Simulation summary

Compound; Symmetry; Case; Functional; Remark; Result
zinc- and tungsten-codoped wurtzite GaN, with 6.25% and 2.08% of cation sites occupied, respectively; -; cell and ions relaxed to zero stress, single Ga44Zn3WN48 SQS cell; r²SCAN; not checked against measurements; longitudinal wave velocity along the c axis at constant electric displacement 7.76 km/s
TaF5 + HCl → TaClF4 + HF (gas-phase protonolysis); -; -; transition-state theory with Eckart tunneling on ωB97M-V//ωB97X-D3(BJ); this method missed its lab check on rates; "base-10 logarithm of the limiting high-pressure rate constant k_∞ in cm³ molecule⁻¹ s⁻¹ at 100 °C -16.0; base-10 logarithm of the limiting high-pressure rate constant k_∞ in cm³ molecule⁻¹ s⁻¹ at 200 °C -15.3; base-10 logarithm of the limiting high-pressure rate constant k_∞ in cm³ molecule⁻¹ s⁻¹ at 300 °C -14.9; base-10 logarithm of the limiting high-pressure rate constant k_∞ in cm³ molecule⁻¹ s⁻¹ at 400 °C -14.5"
bare (111)-oriented aluminum surface; -; "surface Al atom (bonded to 9 Al, and to Mo of the adsorbate; 1.5 Å below the adsorbate-free surface's top heavy atom) beside the adsorbed product of the step MoCl4* → MoCl3* + Cl* (earlier: MoCl5 dissociates at its bond to Cl), adsorbate coverage of 0.91 per nm²"; r²SCAN on r²SCAN+rVV10 geometries; the product may have lower forms; "ground-state q_Bader(Al) 0.56 e; Bader charge on Al in the core-hole state, including the charge of the hole -0.96 e"
gas-phase reaction Ge(dmamp)2 + H2O → Ge(OH)(dmamp) + Hdmamp; -; dmamp: 1-dimethylamino-2-methyl-2-propoxo; transition-state theory on ωB97M(2)//PBE0-D3(BJ); "not checked against measurements; the barrier from the reactants' complex may be much higher"; "lg(k′/s⁻¹) at 200 °C and 100 Pa coreactant partial pressure, pseudo-first-order -5.3; lg(k′/s⁻¹) at 300 °C and 100 Pa coreactant partial pressure, pseudo-first-order -4.1; lg(k′/s⁻¹) at 400 °C and 100 Pa coreactant partial pressure, pseudo-first-order -3.2"
a (110) superlattice of rutile TiO2 and ZrO2; -; 1 and 3 cation planes in turn, stress-free, space group Pm, the ideal rutile cell's axes a ≤ b; LDA; not checked against measurements; "lattice constant a 4.764 Å; lattice parameter b 4.764 Å; unit-cell edge length c 3.177 Å; volume per formula unit 36.05 Å^3; maximum deviation of the cell angles from 90° 0.7 °"
bare (0001)-oriented ruthenium surface; -; "surface Ru atom (bonded to 9 Ru, and to O of the adsorbate; level with the adsorbate-free surface's top heavy atom) beside intact adsorbed EtOH, adsorbate coverage of 0.99 per nm²"; r²SCAN on r²SCAN+rVV10 geometries; -; "ground-state q_Bader(Ru) 0.11 e; Bader charge on Ru in the core-hole state, including the charge of the hole -0.17 e"
a-TiO2 with a surface OH coverage of 4.1 per nm²; -; "reaction O-[C3H9Si]* + MoO2Cl2 → O-MoOCl2(O[C3H9Si])* at a full inhibitor layer of (dimethylamino)trimethylsilane (bound by SiMe3(NMe2) + H* → SiC3H9* + C2H7N; 3.4 per nm²), less one molecule per cell,, in-plane cell area 1.46 nm², pressure of the gas 10 Pa"; transition-state theory on r²SCAN+rVV10; "not checked against measurements; one patch of a glass that a learned potential made; with estimated vibrations"; "log10 A (s⁻¹), reaction from the adsorbed state, 400 °C 13.2; log k (base 10, k in s⁻¹) for the surface reaction from the adsorbed state at 400 °C 1.1"
ZrN (zirconium nitride); Fm-3m; vacancy-mediated migration of sodium, occupying the Zr lattice site, associated with a missing Zr atom; RPBE on r²SCAN geometries; "not checked against measurements; activation energies built on it missed their lab check"; "activation energy for migration in three dimensions 3.64 eV; energy of the highest solute–vacancy exchange transition state above the lowest-energy solute–vacancy pair 2.09 eV"
α-quartz germanium dioxide; -; V_O center, charge +1, spin 1/2, about C1 symmetry, nucleus: O with 2 Ge at 1.74 to 1.75 Å, 3.33 Å from the atom with the most spin; r²SCAN on HSE06 geometries; "this charge is never the stable one; in a test radical the isotropic part was over 25% off the all-electron value"; "isotropic hyperfine interaction with the oxygen-17 nucleus -8.29 MHz; electron–nuclear dipolar coupling constant T for ¹⁷O (A∥ = A_iso + 2T) -0.96 MHz"
gaseous Rh(EtCp)(C2H4); -; name: (ethylcyclopentadienyl)(ethylene)rhodium; binary-encounter-Bethe (BEB) theory on Hartree-Fock orbitals with an ωB97M-V threshold; "not checked against measurements; Hartree-Fock's electronic state may differ from DFT's"; "total electron ionization (EI) cross-section maximum 27.1 Å²; incident electron energy at maximum ionization cross section 75 eV"
dimerized Si(100)-(2×1) surface saturated with one Cl atom per dimer atom; -; reaction SiH3Cl → SiH3* + Cl* (opening one of the surface's Si-Si bonds), surface cell area 1.18 nm²; r²SCAN+rVV10; this method missed its lab check on barriers; "surface reaction barrier starting from the adsorbed state 2.88 eV; transition-state level, with the zero of energy at the separated reactants 2.69 eV"
H2O adsorbed on W(110), with half a layer of O in threefold hollows (2×1); -; coverage 0.88 per nm², intact; r²SCAN+rVV10; -; "substrate deformation energy E_def,sub 0.16 eV; adsorbate strain energy (distortion/interaction analysis) 0.02 eV; interaction energy of adsorbate and substrate frozen in their adsorbed geometries -0.92 eV; ΔE_c,nl on adsorption (nonlocal dispersion term) -0.16 eV; ΔZPE of adsorption 0.09 eV; highest harmonic wavenumber of the adsorbate 3775 1/cm"
gaseous [GaH3]2; -; name: gallium trihydride dimer; binary-encounter-Bethe (BEB) theory on Hartree-Fock orbitals with an ωB97M-V threshold; not checked against measurements; "rate coefficient for ionization by electron impact (Maxwell–Boltzmann distribution, k_BT_e = 2 eV) 1.6e-16 m³/s; rate coefficient for ionization by electron impact (Maxwell–Boltzmann distribution, k_BT_e = 3 eV) 1.5e-15 m³/s; rate coefficient for ionization by electron impact (Maxwell–Boltzmann distribution, k_BT_e = 5 eV) 1.1e-14 m³/s; rate coefficient for ionization by electron impact (Maxwell–Boltzmann distribution, k_BT_e = 10 eV) 5.8e-14 m³/s"
an isolated pair of neutral Ne and S atoms; -; lowest electronic state found, relative to the separate atoms; scalar-relativistic CCSD(T); not checked against measurements; "interatomic potential energy U(r) at r = 2.4 Å 0.296 eV; interatomic potential energy U(r) at r = 2.6 Å 0.130 eV; interatomic potential energy U(r) at r = 2.8 Å 0.051 eV"
gaseous InCl2(OEt); -; name: dichloro(ethoxo)indium; ωB97M-V//ωB97X-D3(BJ); the ion is at best metastable; change in cation energy upon geometry optimization from the neutral structure -0.82 eV
InGaZnO4 with an amorphous structure; -; "Ga atom (neighbours O at 1.78, 1.81 and 1.90 Å; nearest metal Zn at 2.77 Å; 1.73 Å from the defect) with the most spin in its sphere at an O vacancy (charge +1; the missing O was bonded to 2 Ga and 1 Zn; nearest metals Ga at 1.7 Å, Ga at 1.8 Å, Zn at 2.0 Å, In at 3.7 Å and Zn at 3.8 Å)"; LAK on r²SCAN geometries; "not checked against measurements; a learned potential made the glass; the isotropic part lacks core polarization; this form is never the stable one in HSE06"; "isotropic hyperfine coupling a_iso of gallium-69 1096 MHz; smallest-magnitude principal value of the ⁶⁹Ga hyperfine tensor 1039 MHz; principal ⁶⁹Ga HFCC (middle in magnitude) 1042 MHz; largest-magnitude principal value of the ⁶⁹Ga hyperfine tensor 1207 MHz"